Calculated properties

Formula, System, Method, Remark, Result
"2×1-reconstructed Si0.5Ge0.5(100) surface, one Cl per dimer atom", "etch step (*Ge)2GeCl2 + HCl(g) → (*Ge)GeCl3 + *GeH (HCl breaking the Ge-Ge back bond; once the site has reacted with 1 Cl2), at a site where one Ge atom starts bonded to Cl at 2.14, Cl at 2.25, Ge at 2.43, Ge at 2.53 Å, 1.22 nm² cell", r2SCAN+rVV10, this method missed its lab check on barriers; includes the strain of a crowded layer; one random arrangement of the alloy, ΔE‡ relative to the adsorbed state 1.23 eV; E_TS − E_separated reactants 0.95 eV; reverse reaction barrier 1.68 eV
bare Cu(111), "reaction SiMe3(NMe2) → C5H14NSi* + H* (by C-H scission; SiMe3(NMe2) = (dimethylamino)trimethylsilane), 0.88 nm² cell", r2SCAN+rVV10, this method missed its lab check on barriers, ΔE‡ (from the adsorbed state) 0.96 eV; energy of the transition state with respect to the separated reactants 0.03 eV
"amorphous MoO3 surface bearing 4.1 OH groups per square nanometer, a model of the native oxide on Mo metal", "reaction Hf(NMe2)4 → Hf(NMe2)3* + NMe2* (Hf(NMe2)4 = tetrakis(dimethylamido)hafnium) at a full inhibitor layer of acetic acid (bound by AcOH + OH* → C2H3O2* + H2O; 4.1 per nm²), 1.46 nm² cell", HSE06-D3(BJ)//r2SCAN+rVV10, "not checked against measurements; a lower path may exist; from a constrained structure, not a true saddle; includes a rearrangement of the surface; one patch of a glass that a learned potential made; other bonds change too; the reference layer relaxed to a lower form", ΔE‡ (from the adsorbed state) 1.02 eV
otherwise Cl-covered Ge(001)-2×1, "reaction Si3H8(g) → Si2H5* + SiH3* (dissociative adsorption) at the two atoms of one dimer (bare Ge and bare Ge), 2.56 nm² cell", HSE06-D3(BJ)//r2SCAN+rVV10, r2SCAN+rVV10 missed its lab check on barriers; one fragment hasn't reached its own site, "transition-state energy relative to the adsorbed state 0.25 eV; E_TS − E(separated reactants) -0.83 eV; overall activation energy, largest rise from any state to a later one 0.25 eV"
bare TiN(100), "reaction MoCp2H2 → C10H11Mo* + H* (by C-H scission, with the H going to the surface's N; MoCp2H2 = bis(cyclopentadienyl)dihydridomolybdenum), 1.16 nm² cell", rev-vdW-DF2//r2SCAN+rVV10, r2SCAN+rVV10 missed its lab check on barriers; a higher saddle may lie on the way; crowded by its periodic images; the adsorbed molecule has a nearly broken bond, ΔE‡ (from the adsorbed state) 1.24 eV
non-crystalline HfO2 with 6.7 surface OH groups per square nanometer, "reaction O-H* + Hf(OtBu)4 → O-Hf(OtBu)3* + tBuOH (Hf(OtBu)4 = tetrakis(tert-butoxo)hafnium) at a full inhibitor layer of bis(dimethylamino)dimethylsilane (bound by SiMe2(NMe2)2 + H* → SiC4H12N* + C2H7N; 1.7 per nm²), less one molecule per cell,, 1.19 nm² cell", r2SCAN+rVV10, not checked against measurements; crowded by its periodic images; one patch of a glass that a learned potential made, ΔE‡ (from the adsorbed state) 0.39 eV
"β-Si3N4(0001) with 6.0 OH and 6.0 NH per nm², carrying the product of O-H* + MoCl5 → O-MoCl4* + HCl", "reaction MoCl4* + H2 → MoHCl3* + HCl, 1.50 nm² cell", rev-vdW-DF2//r2SCAN+rVV10, not checked against measurements; the precursor's own reaction is doubtful; the slab has a lower form, "ΔE‡ (from the adsorbed state) 1.03 eV; energy of the transition state with respect to the separated reactants 1.00 eV; ΔE_rxn (separated reactants → adsorbed products) 0.67 eV; reaction energy to the fully separated products, referenced to the separated reactants 0.99 eV; byproduct desorption energy, E_des 0.32 eV"
stepped H-covered Si(001)-(2×1) with SB steps of the nonrebonded type, "reaction SiH3(g) + H* → SiH4(g) (abstraction by a radical) at a surface Si atom at a step's edge, 4.73 nm² cell", HSE06-D3(BJ)//r2SCAN+rVV10, r2SCAN+rVV10 missed its lab check on barriers; a barrierless path may exist; the surface has already gained unpaired spins, transition-state energy relative to the adsorbed state 0.23 eV; overall energy barrier including desorption (largest rise from any state to a later one) 0.33 eV
bare molybdenum(110), "reaction [C4H9O3P]H* + MoOCl4 → [C4H9O3P]MoOCl3* + HCl at a full inhibitor layer of butylphosphonic acid (bound by BuPO3H2 → PC4H10O3* + ½ H2; 5.9 per nm²), less one molecule per cell,, 1.54 nm² cell", rev-vdW-DF2//r2SCAN+rVV10, "not checked against measurements; from a constrained structure, not a true saddle; its electronic state is in doubt; the adsorbed precursor is ionized, so this holds only at about one per cell; the reference layer relaxed to a lower form", ΔE‡ (from the adsorbed state) 3.46 eV
amorphous SiO2 with 4.1 OH per nm², "reaction O-H* + Si(nPr)Cl3 → O-Si(nPr)Cl2* + HCl (Si(nPr)Cl3 = trichloro(propyl)silane), 1.45 nm² cell", HSE06-D3(BJ)//r2SCAN+rVV10, r2SCAN+rVV10 missed its lab check on barriers; one patch of a glass that a learned potential made; the slab has a lower form, ΔE‡ (from the adsorbed state) 1.38 eV; energy of the transition state with respect to the separated reactants 0.39 eV
clean (110) surface of InP, "reaction HfCl4 → HfCl3* + Cl* (dissociative adsorption), 1.47 nm² cell", r2SCAN+rVV10, this method missed its lab check on barriers, "transition-state energy relative to the adsorbed state 0.50 eV; E_TS − E(separated reactants) -0.98 eV; E_a,rev 0.09 eV"
"hydroxylated bixbyite In2O3(111), with 3.4 bridging OH per nm²", "reaction O-H* + HfCl4 → O-HfCl3* + HCl (first ligand exchange), 1.78 nm² cell", r2SCAN+rVV10, this method missed its lab check on barriers; the saddle may be that of another motion, transition-state energy relative to the adsorbed state 1.41 eV; E_TS − E(separated reactants) -1.31 eV
OH-terminated α-Al2O3(0001) with a bridging-OH coverage of 15.3 per nm², "reaction O-H* + O-ZnEt* → (O)2Zn* + C2H6 (later ligand exchange; following O-H* + ZnEt2 → O-ZnEt* + C2H6; the grafted Zn is bonded to one O and two OH of the surface), 1.37 nm² cell", rev-vdW-DF2//r2SCAN+rVV10, r2SCAN+rVV10 missed its lab check on barriers, "activation barrier 1.49 eV; E_b,rev referenced to the adsorbed products 1.23 eV"
bare NiO(100), "etch step CH3Cl(g) → CH3 (on 1 Ni) + Cl (on 1 Ni) (CH3Cl breaking its C-Cl bond), 1.38 nm² cell", HSE06-D3(BJ)//r2SCAN+rVV10, not checked against measurements; a structure isn't fully relaxed; its electronic state is in doubt; no Hubbard U, ΔE‡ relative to the adsorbed state 2.66 eV; E_TS − E_separated reactants 2.14 eV; reverse reaction barrier 0.94 eV; overall energy barrier (largest energy rise from any state to any later state) 2.66 eV
"hydroxylated monoclinic ZrO2(-111), with 4.5 bridging OH per nm²", "reaction O-H* + ZrCp(NMe2)3 → O-Zr(NMe2)3* + CpH (first ligand exchange), 1.33 nm² cell", rev-vdW-DF2//r2SCAN+rVV10, r2SCAN+rVV10 missed its lab check on barriers; a higher saddle may lie on the way; the saddle covers only a later part of the step, "ΔE‡ (from the start of the path) 0.20 eV; E_TS − E(separated reactants) -1.79 eV; E_b,rev referenced to the adsorbed products 0.71 eV; overall energy barrier including desorption (largest rise from any state to a later one) 0.56 eV"
bare tungsten(110), "reaction HfI4 → HfI3* + I*, 1.13 nm² cell", rev-vdW-DF2//r2SCAN+rVV10, r2SCAN+rVV10 missed its lab check on barriers, ΔE‡ (from the adsorbed state) 0.22 eV; energy of the transition state with respect to the separated reactants -4.70 eV
H-terminated Si(001)-(2×1), "reaction H* + H* → H2(g) (recombinative desorption) at the two atoms of one dimer (Si-H and C-H), 2.36 nm² cell", rev-vdW-DF2//r2SCAN+rVV10, r2SCAN+rVV10 missed its lab check on barriers, "activation barrier 2.91 eV; E_b,rev referenced to the adsorbed products 0.86 eV"
"otherwise clean Si(001)-2×1, with one Sb atom as the first atom's partner in its dimer", "reaction H* + H* → H2(g) (recombinative desorption) at neighbouring atoms of two dimers in one row (Si-H and Si-H), 2.36 nm² cell", rev-vdW-DF2//r2SCAN+rVV10, r2SCAN+rVV10 missed its lab check on barriers; a bare dimer is flat rather than buckled in some state, "activation barrier 2.02 eV; E_b,rev referenced to the adsorbed products 0.02 eV"
otherwise clean GaAs(111)A-2×2, "reaction CH3* + H* → CH4(g) (recombinative desorption) at two bonded surface atoms (Ga-CH3 and As-H), 1.66 nm² cell", HSE06-D3(BJ)//r2SCAN+rVV10, r2SCAN+rVV10 missed its lab check on barriers; a higher saddle may lie on the way, "activation barrier 1.56 eV; E_b,rev referenced to the adsorbed products 2.14 eV"
amorphous InGaZnO4 with 6.9 OH per nm², "reaction O-H* + InCl3 → O-InCl2* + HCl (first ligand exchange), 1.16 nm² cell", r2SCAN+rVV10, this method missed its lab check on barriers; a lower path may exist; one patch of a glass that a learned potential made, "transition-state energy above the adsorbed reactants 1.33 eV; barrier height measured from the separated reactants -1.00 eV; reverse activation barrier E_a,r with respect to the adsorbed products 0.05 eV; overall energy barrier including desorption (largest rise from any state to a subsequent one) 1.70 eV"
otherwise clean AlN(10-10), "reaction In(CH3)3(g) + NH2* → NH(In(CH3)2)* + CH4(g) (exchange with a surface group; the two bonds swap partners) at a surface Al atom, a neighbouring N bears H, 1.23 nm² cell", rev-vdW-DF2//r2SCAN+rVV10, not checked against measurements; the reference surface relaxed to a lower form; the surface rearranged as it relaxed, transition-state energy relative to the adsorbed state 1.69 eV; E_TS − E(separated reactants) -0.40 eV
2×2 Ga adatom structure of clean GaN(0001), "reaction GeH4(g) → GeH3* + H* (dissociative adsorption; GeH3 goes to the Ga rest atom and H to the Ga adatom) at an adatom and the nearest rest atom (bare Ga and bare Ga), 1.05 nm² cell", HSE06-D3(BJ)//r2SCAN+rVV10, r2SCAN+rVV10 missed its lab check on barriers, "transition-state energy relative to the adsorbed state 0.58 eV; E_TS − E(separated reactants) -0.09 eV; E_a,rev 1.80 eV; overall activation energy, largest rise from any state to a later one 0.58 eV"
"otherwise H-covered Ge0.875Sn0.125(001)-2×1, strained to the lattice of Ge (−1.9%)", "reaction Cl* + H* → HCl(g) (recombinative desorption) at neighbouring atoms of two dimers in one row (Ge-Cl and Ge-H), 2.56 nm² cell", r2SCAN+rVV10, this method missed its lab check on barriers; one random arrangement of the alloy; the saddle may be that of another motion, "activation barrier 2.06 eV; E_b,rev referenced to the adsorbed products 0.04 eV; overall energy barrier including desorption (largest rise from any state to a later one) 2.16 eV"